Calculated properties

| Compound | Space group | Case | Functional | Remark | Result |
|---|---|---|---|---|---|
| cubic HoNi4Zn(111) | F-43m, no. 216 | - | r2SCAN | - | NH3 adsorption energy ΔE_ads in the molecular state from r2SCAN -1.02 eV |
| trigonal Ba3Ti14N21 | P3, no. 143 | - | r2SCAN | - | bulk modulus 148 GPa |
| monoclinic Li2SrCaCuPN4 | P2_1, no. 4 | - | HSE06 | - | E_form -0.75 eV per atom |
| monoclinic Dy2MgGeO6 | P2_1/c, no. 14 | - | HSE06 | 4f levels left out | calculated Eg (direct) 6.71 eV |
| K3MoO5 | P4/nmm | - | HSE06 | - | largest atomic magnetic moment 0.91 μB; magnetization 0.00 T; magnetic energy difference ΔE = E_other − EFM (lowest-energy other order) -2 meV per magnetic atom |
| tetragonal ScHf4Te4(110) | I4/m, no. 87 | slab: large | r2SCAN | - | Ead of H using r²SCAN -0.79 eV |
| monoclinic AgMo6Te6 | C2/m, no. 12 | - | r²SCAN+rVV10 | - | bulk modulus 38 GPa |
| monoclinic Cu2ZnGeO4 | C2/m, no. 12 | - | r2SCAN | - | mass per unit volume 6.16 g/cm³; energy relative to competing phases 36 meV atom⁻¹; E_coh per atom 4.33 eV per atom |
| hexagonal Pt5Al(11-20) | P-62m, no. 189 | - | r2SCAN | - | surface energy γ 1.60 J/m² |
| Ru2Nb3O10 | P42/mnm | share: 10 | HSE06 with 10% exact exchange | - | HSE06 band gap with 10% exact exchange 0.00 eV |
| Hf10Nb6C15 | Im-3m | - | r2SCAN | - | atomic volume 12.3 Å³/atom |
| HfNi2Zn3 | P6/mmm | (11-21) surface, no spin | r2SCAN | - | surface energy γ 1.77 J/m² |